gaseous CoCl2(C2H4), name: dichloro(ethylene)cobalt by ωB97M-V without VV10//ωB97X-D3(BJ) => dipole moment 4.19 D
pristine Mo(110), reaction [C6H5N]H* + MoCl5 → [C6H5N]MoCl4* + HCl at a full inhibitor layer of aniline (bound by aniline → C6H6N* + ½ H2; 2.6 per nm²), 1.54 nm² surface unit cell by rev-vdW-DF2//r²SCAN+rVV10 (remark: not checked against measurements) => transition-state energy (relative to the separated reactants) -0.34 eV, reaction energy (from the separated reactants to the adsorbed products) -1.11 eV, reaction energy (from the separated reactants to the separated products) -0.54 eV
the reaction Ru(CH2CHCH2)2(cod)* + O* → Ru(CH2CHCH2)2* + cyclo[CH(O)CH2CH2CHCHCH2CH2CH]* on Ru(0001), cod: 1,5-cyclooctadiene by rev-vdW-DF2 (remark: this method puts whole depositions too far uphill) => reaction energy (each species adsorbed separately) -1.52 eV
shorted parallel-plate capacitor made of (0001)-oriented WZ Al0.75Y0.25N and (111)-oriented, nitrogen-terminated TaN electrodes, 8-cation-layer film, minority cations ordered in zigzag chains, NaCl-type TaN electrodes strained to the film's lattice, monodomain, sharp interfaces by PBEsol with a finer k-mesh on r²SCAN+rVV10 geometries (remark: the same calculation in HSE06 missed its lab check; the electrode is strained by up to 7.8%; an electrode reconstructed) => electron barrier (interface that the polarization points away from) 0.84 eV, electron barrier (interface that the polarization points toward) 1.09 eV, hole barrier (interface that the polarization points away from) 1.85 eV, hole barrier (interface that the polarization points toward) 1.60 eV
Si-terminated TiSi(210) (lattice constants b < c < a) with adsorbed CCHCHCHCC by rev-vdW-DF2 => shortest bond from adsorbate C to surface Ti 1.98 Å, shortest bond from adsorbate C to surface Si 1.82 Å, longest C-C bond length within the adsorbate 1.42 Å, longest C-H bond length within the adsorbate 1.10 Å
α-cristobalite SiO2(101) slab with single (Q3) silanols at a coverage of 4.9 nm⁻², C atom (in C7H15N2, which has no bond to the surface; bonded to H and 2 C) of reacted N,N'-dimethyl-2,4-pentanediimine (enamine) (turned into C7H15N2 (with H from the slab, with no bond to the surface)), surface concentration Γ = 0.61 nm⁻² by r²SCAN on r²SCAN+rVV10 geometries (remark: other products may be lower) => Bader charge of C (ground state) 0.10 e, Bader charge of C (with the core hole, counting its charge) -1.27 e, adsorbate's gain of Bader electrons with the core hole (which overstates the charge transfer) 0.07
solid C8H12Si (SMILES C=C[Si](C=C)(C=C)C=C), crystal type: molecular, space group: Pbca, formula units per cell: 8 by r²SCAN-D4//rev-vdW-DF2 (remark: the same calculation in rev-vdW-DF2 missed its lab check on differences between like compounds; melting and decomposition are ignored) => log10 of the vapor pressure in Pa (-75 °C) -0.5, log10 of the vapor pressure in Pa (-25 °C) 2.8, log10 of the vapor pressure in Pa (25 °C) 5.0, sublimation temperature at a vapor pressure of 1 Torr 235 K
AuAl2 in Fm-3m, one N atom captured by the Au monovacancy, relative to the defect-free crystal, N adjacent to 4 Al, NH3 as N source and H2 as by-product, pure Au as reservoir for the removed Au by r²SCAN+rVV10 on rescaled r²SCAN geometries (remark: not checked against measurements) => solution energy (without zero-point energy) 2.85 eV, solution energy (with zero-point energy from r2SCAN) 2.41 eV
N substitutional at the W site of freestanding single-layer WSi2N4 by hybrid DFT (HSE06) (remark: not checked against measurements) => formation energy when neutral (from N2 gas and bcc W) 10.61 eV
vacancy-compensated Dy-doped Pca2₁ HfO2, Dy on 12.5% of cation sites and vacancies on 3.12% of O sites, no applied stress, one quasirandom Hf28Dy4O62 supercell, single-domain homogeneous reversal by way of the T phase (P4_2/nmc) by HSE06 on r²SCAN+rVV10 geometries (remark: not checked against measurements) => switching barrier 39.0 meV per formula unit
the gas-phase reaction cyclo[C(CH2CH3)(SiI3)CHCHCHCH] → EtCp + SiI3 by r²SCAN-D4//PBE0-D3(BJ) (remark: not checked against measurements) => reaction enthalpy at 298 K 227.8 kJ/mol
Si(110) with a monolayer of H (one on each outermost Si atom), etch step (*Si)(*SiH)2Si(OH) + H2O(g) → (*SiH)2Si(OH)2 + *SiH (H2O breaking the Si-Si back bond), 1.25 nm² supercell by HSE06-D3(BJ)//r²SCAN+rVV10 with a CCSD(T) cluster correction (remark: not checked against measurements) => adsorption energy before reaction (negative if bound) -0.33 eV, reaction energy (from the separated reactants to the product) -0.46 eV
substrate-free Hf0.5Zr0.5O2 film with a thickness of 12 cation layers, cut parallel to the (101) plane of the polar Pca21 crystal, polar c axis, layer-by-layer Hf/Zr ordering, coverage of 3 H2O on each face with 1 H⁺ relocated from the positive to the negative face, both per 37 Å² by r²SCAN+rVV10 (remark: the same calculation in HSE06 missed its lab check; some molecules are loosely bound and turn easily; sensitive to the arrangement of H; the k-mesh can miss a band edge) => ionisation energy (from the bulk band edge, polarization's positive face) 5.62 eV, ionisation energy (from the bulk band edge, polarization's negative face) 5.79 eV
amorphous 4:2:3 indium-gallium-zinc oxide, O atom (bonded to 3 In and 1 Ga; 3.89 Å from the defect) at interstitial H (charge -1; as H on metal; nearest metals In at 1.8 Å, In at 2.1 Å, Zn at 2.5 Å, Ga at 2.5 Å and Zn at 3.2 Å) by LAK on r²SCAN geometries (remark: such values missed their lab check; a learned potential made the glass; usually not the lowest form at this charge; the sign means little, as η is near 1) => quadrupole coupling C_Q of ¹⁷O 0.89 MHz
gas-phase ion-pair formation e⁻ + AlHPh → AlPh⁺ + H⁻ + e⁻ by PBE0-D3(BJ)//ωB97X-D3(BJ) (remark: not checked against measurements) => thermochemical threshold energy at 0 K 8.85 eV
SiBr3 on Si-terminated C54-TiSi2(111) by RPBE//rev-vdW-DF2 (remark: the same calculation in rev-vdW-DF2 missed its lab check) => formation energy (against HBr(g), SiH4(g) and H2(g)) -2.14 eV
gas-phase dissociative electron attachment e⁻ + Si(NHSiMe3) → Si⁻ + NHSiMe3 by r²SCAN-D4//ωB97X-D3(BJ) (remark: not checked against measurements) => thermochemical threshold energy at 0 K 2.96 eV
La2Zn5Sn in Cmcm, r2SCAN structure, axes a < c < b by r²SCAN+SOC + Boltzmann transport with a constant relaxation time (remark: the same calculation in r2SCAN missed its lab check on Hall coefficients for a constant mean free path; the mean Hall coefficient's sign depends on the scattering that is assumed; so anisotropic that a polycrystal's value can lie far from the mean) => ordinary weak-field Hall coefficient at 295 K (negative if electron-like) (field along a) -6.18 ×10⁻¹⁰ m³/C, ordinary weak-field Hall coefficient at 295 K (negative if electron-like) (field along b) 1.29 ×10⁻¹⁰ m³/C, ordinary weak-field Hall coefficient at 295 K (negative if electron-like) (field along c) 7.66 ×10⁻¹⁰ m³/C, ordinary weak-field Hall coefficient at 295 K (negative if electron-like) (averaged over directions) 0.922 ×10⁻¹⁰ m³/C
CuAl in C2/m, 0.2 at.% Cu-rich, unit cell with β = 125° by RPBE + transition-state theory with r²SCAN vibrations (remark: the same calculation in r2SCAN missed its lab check on diffusion in compounds; leaves out a mechanism that could be faster; a lower path may exist) => Arrhenius activation energy at 300 °C of the net-transport (not tracer) diffusivity of whole formula units (along c) 1.54 eV, log10 of the net-transport (not tracer) diffusivity of whole formula units in cm²/s at 100 °C (along c) -22.2, log10 of the net-transport (not tracer) diffusivity of whole formula units in cm²/s at 300 °C (along c) -14.9, log10 of the net-transport (not tracer) diffusivity of whole formula units in cm²/s at 400 °C (along c) -12.8
missing oxygen atom in a low-density amorphous InGaZnO4 network of 4.75 g/cm³, N = 168 atoms, sample 3 by HISS + transition-state theory with r²SCAN prefactors (remark: a learned potential made the glass; not checked against measurements) => log10 of the defect's diffusivity in cm²/s (at 100 °C, Fermi level at the conduction band minimum, with trapping at charge 0) -35.5, log10 of the defect's diffusivity in cm²/s (at 200 °C, Fermi level at the conduction band minimum, with trapping at charge 0) -28.2, log10 of the defect's diffusivity in cm²/s (at 300 °C, Fermi level at the conduction band minimum, with trapping at charge 0) -23.4, log10 of the defect's diffusivity in cm²/s (at 400 °C, Fermi level at the conduction band minimum, with trapping at charge 0) -20.0
polar o-Hf0.5Zr0.5O2 co-doped on the cation sublattice with Lu (3.12%) and Ta (3.12%), fully relaxed Hf15Zr15LuTaO64 supercell, one special quasi-random structure by HSE06 on r²SCAN+rVV10 geometries (remark: not checked against measurements) => calculated band gap (counting any defect levels) 5.3 eV
Cr on Hf's site in free-standing monolayer 1T-HfSe2 by hybrid DFT (HSE06) (remark: the spin is unsure; may be a broken-symmetry spin state; a carrier spreads over the cell; such sites, shapes and spins missed their lab check) => net spin moment (charge 0) 2 μB
β-Si3N4, Ge_Si, charge -1, spin 1/2, about Cs symmetry, nucleus: N with 2 Si at 1.65 to 1.69 Å and 1 Ge at 1.92 Å, 1.92 Å from the atom with the most spin, mean of 2 alike by hybrid DFT (HSE06) (remark: this charge is never the stable one) => isotropic ¹⁴N hyperfine coupling a 93.2 MHz, axial ¹⁴N hyperfine coupling b (A∥ = a + 2b) 7.10 MHz, quadrupole coupling eQVzz/h of ¹⁴N -1.89 MHz, field-gradient asymmetry η 0.25, net spin on the atom (in its Voronoi cell) 0.166 electrons, net s spin on the atom (in its PAW sphere) 0.030 electrons
the reaction BO* → B* + O* on Al/Ir-terminated IrAl(110) by r²SCAN+rVV10//rev-vdW-DF2 (remark: the same calculation in rev-vdW-DF2 missed its lab check) => activation barrier from the adsorbed reactant 1.84 eV